Simulation summary

Formula & System & Functional & Remark & Result \\
\hline
pristine rutile GeO₂(110) & etch step *Ge + *OH + HCl(g) → *Ge-Cl + H2O(g) (HCl turning OH into H2O; once the site has reacted with 1 HCl), simulation cell of 1.07 nm² & r2SCAN+rVV10 & not checked against measurements; sensitive to the slab's thickness & adsorption energy before reaction (negative if bound) -0.59 eV; reaction energy (from the separated reactants to the separated products) 1.63 eV; reaction energy (from the separated reactants to the separated products, at the best site found) 0.64 eV; reaction energy (from the separated reactants to the adsorbed products, before desorption) -0.65 eV \\
fluorinated α-Al₂O₃ (0001) surface with an F coverage of 10.2 nm⁻² & ligand transfer F* + AlH(CH3)2 → H* + AlF(CH3)2, which hands H to a top Al atom (originally bonded to 2 O and 2 F), surface area of 1.37 nm² per cell & r2SCAN+rVV10 & not checked against measurements; the starting site has a lower form & adsorption energy before reaction (negative if bound) -1.83 eV; reaction energy (from the separated reactants to the separated products) -0.23 eV; reaction energy (from the separated reactants to the adsorbed products, before desorption) -2.21 eV; desorption energy of the gaseous product 1.98 eV \\
zinc-blende-structure ZnS(110), clean & etch step *Zn + *SH + HBr(g) → *Zn-Br + H2S(g) (HBr turning SH into H2S; once the site has reacted with 1 HBr), surface area of 1.22 nm² per cell & HSE06-D3(BJ)//r2SCAN+rVV10 & not checked against measurements & adsorption energy before reaction (negative if bound) -0.69 eV; reaction energy (from the separated reactants to the separated products) -0.24 eV; reaction energy (from the separated reactants to the adsorbed products, before desorption) -1.31 eV; desorption energy of the gaseous product 1.07 eV \\
Si(100)-(2×1) surface with every surface dimer terminated by one H per atom & etch step (*Si)2SiCl2 + Cl2(g) → (*Si)SiCl3 + *SiCl (Cl2 breaking the Si-Si back bond; once the site has reacted with 1 HCl), surface area of 1.18 nm² per cell & rev-vdW-DF2//r2SCAN+rVV10 & not checked against measurements & adsorption energy before reaction (negative if bound) -0.29 eV \\
clean InAs(110) & reaction Si2H6(g) → SiH3* + SiH3* (dissociative adsorption; SiH3 goes to the In atom and SiH3 to the As atom) at two bonded surface atoms (bare In and bare As), 1.57 nm² cell & ωB97M-V//r2SCAN+rVV10 & not checked against measurements & adsorption energy before reaction (negative if bound) -0.65 eV; reaction energy (from the separated reactants to the product) -1.06 eV \\
H-covered Ge(110) & reaction GaCl3(g) + H* → GaCl2* + HCl(g) (exchange with a surface group; the two bonds swap partners) at a surface Ge atom, A = 1.36 nm² per surface cell & ωB97M-V//r2SCAN+rVV10 & not checked against measurements & adsorption energy before reaction (negative if bound) -0.64 eV; reaction energy (from the separated reactants to the separated products) 0.07 eV; reaction energy (from the separated reactants to the adsorbed products, before desorption) -0.15 eV; desorption energy of the gaseous product 0.22 eV \\
clean C(100)-(2×1) diamond with symmetric dimers & etch step NF3(g) → F (on 1 C) + NF2 (near the surface, with no covalent bond to it) (NF3 breaking its N-F bond), simulation cell of 1.01 nm² & RPBE//r2SCAN+rVV10 & not checked against measurements; its electronic state is in doubt; r2SCAN+rVV10's magnetism here may be an artefact & adsorption energy before reaction (negative if bound) 0.10 eV \\
hydroxylated monoclinic ZrO₂ (1̄11) with terminal OH, bridging OH and H₂O densities of 2.3, 2.3 and 2.3 nm⁻² respectively & reaction O-H* + SiH3(NiPr2) → O-SiH3* + HNiPr2 (first ligand exchange), A = 1.33 nm² per surface cell & HSE06-D3(BJ)//r2SCAN+rVV10 & not checked against measurements; other bonds change too & adsorption energy before reaction (negative if bound) -1.42 eV; reaction energy (from the separated reactants to the separated products) -0.69 eV; reaction energy (from the separated reactants to the adsorbed products, before desorption) -1.73 eV; desorption energy of the gaseous product 1.04 eV \\
clean (100) surface of NiO & etch step CCl4(g) → CCl3 (on 2 Ni) + Cl (on 1 Ni), where the CCl3 is held only through its Cl, with no bond from its C to the surface (CCl4 breaking its C-Cl bond), surface area of 1.38 nm² per cell & r2SCAN+rVV10 & not checked against measurements; no Hubbard U & adsorption energy before reaction (negative if bound) -0.85 eV; reaction energy (from the separated reactants to the product) -0.36 eV; energy of the same dissociation (from the separated reactants to its lowest product found, which may be bonded otherwise than in the equation) -1.09 eV \\
β-Si₃N₄(0001) with surface group densities of 6.0 nm⁻² for NH₂ and 6.0 nm⁻² for NH & etch step (*N)2TiF2 + HF(g) → (*N)TiF3 + *NH (HF breaking the Ti-N back bond; once the site has reacted with 1 HF; Ti in place of the reacting Si atom; the site also has a dative bond to *NH2), simulation cell of 1.50 nm² & HSE06-D3(BJ)//r2SCAN+rVV10 & not checked against measurements & adsorption energy before reaction (negative if bound) -0.82 eV \\
pristine rutile TiO₂(110) & ligand transfer O* + BF3 → O-BF2* + F*, which hands F to a top Ti atom (originally bonded to 5 O), surface area of 1.15 nm² per cell & r2SCAN+rVV10 & not checked against measurements; sensitive to the slab's thickness & adsorption energy before reaction (negative if bound) -1.14 eV; reaction energy (from the separated reactants to the product) -1.52 eV; reaction energy (from the separated reactants to the product, at the best site found) -1.58 eV \\
bare wurtzite ZnO(10-10) & ligand transfer O* + CH3COCl → O-CO(CH3)* + Cl*, which hands Cl to a top Zn atom (originally bonded to 3 O), 1.34 nm² cell & RPBE//r2SCAN+rVV10 & not checked against measurements & adsorption energy before reaction (negative if bound) 0.05 eV; reaction energy (from the separated reactants to the product) -1.77 eV; reaction energy (from the separated reactants to the product, at the best site found) -1.89 eV \\
bare cubic TaN(100), distorted & reaction MoO2Cl2 → MoO2Cl* + Cl* (dissociative adsorption), A = 1.54 nm² per surface cell & r2SCAN+rVV10 & not checked against measurements; its electronic state is in doubt; other bonds change too; the ideal slab's distortion is peculiar to this cell & adsorption energy before reaction (negative if bound) -6.76 eV; reaction energy (from the separated reactants to the product) -5.74 eV \\
otherwise bare AlN(112̄0) surface & reaction NH3(g) + Cl* → NH2* + HCl(g) (exchange with a surface group; the molecule's H atom bonds to the surface group's Cl atom, and the rest of the molecule stays on the surface) at a surface Al atom, next to one H-capped N atom, supercell area 1.07 nm² & RPBE//r2SCAN+rVV10 & not checked against measurements & adsorption energy before reaction (negative if bound) -1.24 eV; reaction energy (from the separated reactants to the separated products) 0.96 eV \\
clean (111) surface of CuO & ligand transfer O* + Hacac → O-H* + acac*, which hands acac to a top Cu atom (originally bonded to 3 O), surface area of 1.39 nm² per cell & RPBE//r2SCAN+rVV10 & not checked against measurements; its electronic state is in doubt; r2SCAN+rVV10 distorts this crystal's cell & adsorption energy before reaction (negative if bound) 0.60 eV; reaction energy (from the separated reactants to the product) 0.10 eV \\
α-cristobalite SiO₂(101) with a surface NH₂ density of 4.9 nm⁻² & etch step (*O)3Si(NH2) + HF(g) → (*O)3SiF + NH3(g) (HF replacing NH2, with a neighbouring group of the surface as the proton's relay), simulation cell of 1.63 nm² & HSE06-D3(BJ)//r2SCAN+rVV10 with a ωB97M-V cluster correction & not checked against measurements; the surface is metastable, as it has a lower form & adsorption energy before reaction (negative if bound) -0.59 eV; reaction energy (from the separated reactants to the separated products) -0.80 eV; reaction energy (from the separated reactants to the adsorbed products, before desorption) -1.08 eV; desorption energy of the gaseous product 0.28 eV \\
otherwise clean GaAs(001)-c(4×4)α & reaction PH3(g) + Cl* → PH2* + HCl(g) (exchange with a surface group; the molecule's H atom bonds to the surface group's Cl atom, and the rest of the molecule stays on the surface) at a surface Ga atom, a neighbouring As bears H, the dimer is the middle one of its block, 1.28 nm² cell & r2SCAN+rVV10 & not checked against measurements & adsorption energy before reaction (negative if bound) -0.84 eV; reaction energy (from the separated reactants to the separated products) 0.65 eV; reaction energy (from the separated reactants to the adsorbed products, before desorption) 0.78 eV \\
beta-Ga₂O₃(010) bearing 2.9 terminal F/nm² and 8.7 bridging F/nm² after fluorination & etch step *GaF2 + HCl(g) → *GaF2-Cl + H (on 1 O) (HCl splitting its H-Cl bond), at a site with one Ga that starts bonded to F at 1.75, F at 1.99, O at 1.87, O at 1.87 and O at 2.05 Å, 1.37 nm² cell & rev-vdW-DF2//r2SCAN+rVV10 & not checked against measurements; the surface is metastable, as it has a lower form & adsorption energy before reaction (negative if bound) -0.62 eV; reaction energy (from the separated reactants to the product) -0.55 eV \\
4H-SiC(0001) saturated with OH, one on every outermost Si atom & reaction O-H* + Ti(NMe2)4 → O-Ti(NMe2)3* + HNMe2 (first ligand exchange), A = 0.98 nm² per surface cell & HSE06-D3(BJ)//r2SCAN+rVV10 & not checked against measurements; on the hexagonally stacked one of this polytype's two terraces & adsorption energy before reaction (negative if bound) -0.74 eV; reaction energy (from the separated reactants to the separated products) -1.09 eV; reaction energy (from the separated reactants to the adsorbed products, before desorption) -0.68 eV \\
bare Cu(100) & reaction AlMe3 → AlMe2* + Me* (dissociative adsorption), 1.01 nm² cell & r2SCAN+rVV10 & not checked against measurements & adsorption energy before reaction (negative if bound) -1.40 eV; reaction energy (from the separated reactants to the product) -1.25 eV \\
bare rutile SnO2(110) & ligand transfer O* + TiF4 → O-TiF3* + F*, which hands F to a top Sn atom (originally bonded to 5 O), 1.29 nm² cell & HSE06-D3(BJ)//r2SCAN+rVV10 & not checked against measurements; sensitive to the slab's thickness & adsorption energy before reaction (negative if bound) -2.20 eV; reaction energy (from the separated reactants to the product) -2.13 eV \\
clean (112̄0) surface of InN & reaction NH3(g) → NH2* + H* (dissociative adsorption; NH2 goes to the In atom and H to the N atom) at two bonded surface atoms (bare In and bare N), A = 1.40 nm² per surface cell & ωB97M-V//r2SCAN+rVV10 & not checked against measurements & adsorption energy before reaction (negative if bound) -1.57 eV; reaction energy (from the separated reactants to the product) -1.48 eV \\
m-HfO₂(1̄11) (clean) & reaction WCl5 → WCl4* + Cl* (dissociative adsorption), A = 1.31 nm² per surface cell & r2SCAN+rVV10 & not checked against measurements & adsorption energy before reaction (negative if bound) -3.73 eV; reaction energy (from the separated reactants to the product) -3.93 eV; reaction energy (from the separated reactants to the product, at the best site found) -4.08 eV \\
otherwise H-terminated GaN(0001) & reaction H2O(g) + Cl* → OH* + HCl(g) (exchange with a surface group; the molecule's H atom bonds to the surface group's Cl atom, and the rest of the molecule stays on the surface) at a surface Ga atom, three-quarters of the surface atoms H-terminated, an adjacent Ga among them, A = 1.05 nm² per cell & ωB97M-V//r2SCAN+rVV10 & not checked against measurements & adsorption energy before reaction (negative if bound) -1.61 eV; reaction energy (from the separated reactants to the separated products) 0.87 eV \\